crystal; symmetry; system; functional; remark; result
N1 Th1; -; thin (001)-oriented layer, ca. 13 Å thick, outermost thorium exchanged for zirconium; HSE06; -; calculated band gap 0.0 eV
Al5 Ni2 Ti1; P2/m; -; r2SCAN; -; density of states within about 0.4 eV of the Fermi level 0.548 states/eV per atom
Al1 Cu1 La1 Si2; I-4m2; (100) surface plane, 4.1 Å thick layer; PET-OMat-S (machine-learned potential); -; surface energy 1.0 J/m²
Cu2 Ge1 S1 Se2; Cmc21; (100) surface plane, 11.5 Å thick layer; vdW-DF2; -; ionization energy 5.2 eV
B2 Pd3; R-3c; -; r2SCAN; -; formation energy -0.2 eV per atom
Ag1 Br1 O2 Sr2; R-3m; (11-20) surface plane, 8.0 Å thick layer; HSE06; -; ionization energy 4.9 eV
Au1 Cu3; I4/mmm; -; HSE06; -; density of states within about 0.4 eV of the Fermi level 0.236 states/eV per atom
Ag2 Li2 S4 Ti1; I-42m; point defect Zr_Ti, substituted fraction x = 1/4; r2SCAN; -; substitution energy -0.3 eV
CuIrGeS4; Imma; neutral Ge vacancy, 28-atom cell; r2SCAN; -; "mean outward shift of the defect site's first shell of neighbours 0.022 Å; largest shift of a host atom 0.148 Å"
YBiO3; R-3; (10-11) surface, 9.8 Å film; HSE06; -; "mean distance to the nearest neighbour 2.120 Å; distance between the film's outermost nuclei 8.827 Å; shortest distance between two atoms 2.055 Å"
Bi1 Ni2 O8 Sb1; Imm2; -; vdW-DF-C09; -; magnetic moment 0.1 μB per atom
Ca1 Cs2 F4; I4/mmm; (001) surface plane, 22.1 Å thick layer; vdW-DF3-opt2; -; calculated band gap 5.0 eV
Mg2 Sr3; P4/mmm; (110) surface plane, 11.8 Å thick layer; HSE06; -; density of states within about 0.2 eV of the Fermi level 0.907 states/eV per atom
pyrochlore Y2V2O7; -; point defect Hf_V, substituted fraction x = 1/8; HSE06; -; substitution energy -2.6 eV
Zn4S2SeTe; Pmm2; neutral Se-on-Te antisite, 32-atom cell; r2SCAN; -; "calculated widest gap near the Fermi level 1.635 eV; calculated gap between filled and empty levels 1.635 eV"
HfPt2S6; R-3; sheet, 2 layers; HSE06+D3; -; electron affinity 4.4 eV
Al6 Ni1 Ru3; Amm2; neutral point defect Va_Ru (next to 9 Al, 1 Ni and 4 Ru), simulation box of 30 atoms; HSE06; -; density of states within about 0.4 eV of the Fermi level 0.270 states/eV per atom
As5 La6 P1; C2/m; (010) surface plane, 6.5 Å thick layer; GAM; -; density of states within about 0.2 eV of the Fermi level 0.840 states/eV per atom
SnI2; C2/m; Te substituting for I (site 2 of 3), 1 in 18; rVV10; -; "lattice constant a 14.31 Å; lattice constant b 4.493 Å; lattice constant c 10.85 Å; mean distance from the doped site to its 2 nearest neighbours 3.069 Å; change in volume per atom -1.867 %"
Ni1 Rh2 S4; I41/amd; -; PBEsol+DMFT; -; "largest lasting moment of a d shell in the paramagnet 0.208 μB; largest instantaneous moment of a d shell 1.206 μB"
B1 Ca1 Cu1 N1; P4/nmm; neutral point defect Va_Cu, 32-atom simulation cell, with respect to the elemental phases; r2SCAN+D3(BJ); doubtful; formation energy 1.0 eV
Cl3 H1 Mn1; P-1; -; HSE06; not the ground state; "calculated widest gap near the Fermi level 4.543 eV; calculated gap between filled and empty levels 4.543 eV; largest spin moment on one atom 4.581 μB"
Al11 Sr3; C2/m; -; optB88-vdW; -; density of states within about 0.4 eV of the Fermi level 0.387 states/eV per atom
ordered Mg0.5Zn0.5Se; Pmc21; -; HSE06; -; "lattice constant a 4.118 Å; lattice constant b 7.160 Å; lattice constant c 6.724 Å; density 4.148 g/cm³; mean distance to the nearest neighbour 2.496 Å; shortest distance between two atoms 2.467 Å"
Pt3Sb2; Ibam; (110) surface, 11.1 Å film; MVS; -; calculated band gap 0.0 eV
Al3N2As; P3m1; -; r2SCAN; -; "lattice constant a 3.371 Å; lattice constant c 16.83 Å"
Hf3Zr2C3N2; Cm; H substituting for C (site 1 of 3), 1 in 9; r2SCAN; -; density of states within about 0.4 eV of the Fermi level 0.215 states/eV per atom
VCo2Si3; R3m; Fe substituting for Co (next to 5 Si and 3 V), 1 in 8; AM05; -; density of states within about 0.4 eV of the Fermi level 0.581 states/eV per atom
Cu1 Hf4 Rh1; P4/mmm; -; r2SCAN; -; "lattice constant a 3.208 Å; lattice constant c 10.86 Å"
Mg2AgInSe4; I-42m; -; r2SCAN+D3(BJ); -; "calculated widest gap near the Fermi level 1.687 eV; calculated gap between filled and empty levels 1.687 eV"
Au1 In1 Pd4; C2/m; (100) surface plane, 12.6 Å thick layer; MGGAC; -; work function 4.5 eV
Cu2 Mg1 Sr1; P63/mmc; neutral point defect C_i, simulation box of 32 atoms; HSEsol; -; density of states within about 0.4 eV of the Fermi level 0.394 states/eV per atom